{"compound": "kotulskite (PdTe)", "method": "SCAN+rVV10", "density of states within about 0.2 eV of the Fermi energy [states/eV per atom]": 0.476, "average band velocity magnitude at E_F [10⁵ m/s]": 6.326}
{"compound": "Al2InZn2", "space_group": "I4/mmm", "system": "(100) facet, 5.9 Å thick film", "method": "r²SCAN", "density of states within about 0.2 eV of the Fermi energy [states/eV per atom]": 0.444}
{"compound": "Sb2Se2Te", "space_group": "R-3m", "method": "r²SCAN", "computed widest gap in the density of states around E_F [eV]": 0.561, "computed E_LUMO − E_HOMO [eV]": 0.561}
{"compound": "Al2YbSi2", "space_group": "P-3m1", "system": "neutral H interstitial (H(i)), 30-atom supercell, elemental reference states", "method": "mBEEF", "remark": "doubtful: it includes the strain energy of another functional's geometry", "E_form [eV]": 0.59}
{"compound": "CoS2Cl2", "space_group": "C2/m", "system": "(001) facet, 13.9 Å thick film", "method": "HISS", "remark": "doubtful: a missing or small moment may come from starting with too little spin, or none", "WF [eV]": 6.41}
{"compound": "Ge11C", "space_group": "C2", "system": "Ga substituting for Ge (site 6 of 6), 1 in 22", "method": "PBEsol", "substitutional energy [eV]": 0.00}
{"compound": "GeCu2O4", "space_group": "C2/c", "system": "Fe dopant on a Cu site (FeCu), 1 in every 8 substituted", "method": "PBEsol+SOC", "remark": "doubtful: the moment doesn't fit the electron count, so bands are partly filled on this k-mesh", "net spin magnetization integrated over the cell [μB]": 3.816, "maximum local spin moment [μB]": 3.806, "maximum absolute local orbital moment [μB]": 0.059}
{"compound": "IrCuO4", "space_group": "I41md", "system": "(110) surface, 4.4 Å film", "method": "r²SCAN", "average nearest-neighbour interatomic distance [Å]": 1.880, "height difference between the highest and lowest nuclei in the film [Å]": 4.120, "minimum distance between any two atoms [Å]": 1.842}
{"compound": "2H-NbTe2", "method": "vdW-DF-cx", "density of states within about 0.4 eV of the Fermi energy [states/eV per atom]": 0.783}
{"compound": "Zn4Sc5La", "space_group": "P4/mmm", "system": "(101) facet, 9.8 Å thick film", "method": "PBEsol", "surface formation energy [J/m^2]": 1.47}
{"compound": "AlGa3As4", "space_group": "R3m", "system": "neutral Ga on the Al site (GaAl) (site 2 of 2), 48-atom supercell, elemental reference states", "method": "PBEsol", "E_form [eV]": 0.24}
{"compound": "Al3Ga2As4Sb", "space_group": "Imm2", "system": "neutral Al monovacancy (VAl) (site 1 of 3), 30-atom supercell, elemental reference states", "method": "PET-MAD-S 1.6 (machine-learned potential)", "E_form [eV]": 4.19}
{"compound": "Hg2Cd3S2Te3", "space_group": "R3m", "system": "(11-20) facet, 6.6 Å thick film", "method": "r²SCAN", "average nearest-neighbour interatomic distance [Å]": 2.642, "height difference between the highest and lowest nuclei in the film [Å]": 5.115, "minimum distance between any two atoms [Å]": 2.468}
{"compound": "Co3Fe5", "space_group": "P4/mmm", "system": "neutral Fe on the Co site (FeCo) (site 2 of 2), supercell of 32 atoms", "method": "r²SCAN", "mean outward displacement of first-shell atoms from the defect site [Å]": 0.009, "greatest distance moved by any host atom [Å]": 0.010}
{"compound": "Ir3Mn", "space_group": "Pm-3m", "system": "(111) facet, 6.5 Å thick film", "method": "r²SCAN", "magnetic moment [μB per atom]": 0.82}
{"compound": "AuRh3La2Sb4", "space_group": "P-4m2", "system": "neutral Rh on the Sb site (RhSb) (site 3 of 3), 30-atom supercell, elemental reference states", "method": "HSE06", "remark": "doubtful: it includes the strain energy of another functional's geometry", "E_form [eV]": 2.99}